compound	system	method	remark	thermodynamic charge-state transition energy (+1/-1) measured from the valence band top of amorphous Y<sub>2</sub>O<sub>3</sub> [eV]
interstitial H near the interface of amorphous Y2O3 on amorphous SiO2	5.6 Å into the amorphous Y2O3 from interface 2, bonded to 1 O + 1 Y at charge +1, bonded to 4 Y at charge -2	HISS	one site in one model; its depth differs with its charge; the same calculation in HSE06 missed its lab check	3.35